Calculated properties

PBEsol run on interstitial B at the coincidence interface of Si-terminated NiSi2(111) with Ti-terminated TiN(111), areal solute density 1/0.88 nm⁻², commensurate 7:12 surface cells, θ = 10.9°, ε(TiN) = -2.8%, -2.8% (remark: not checked against measurements; an idealized interface, with no sites tried inside the TiN) finished: segregation energy from an interstitial site in bulk NiSi2 (negative if bound) (most stable site) = -3.22 eV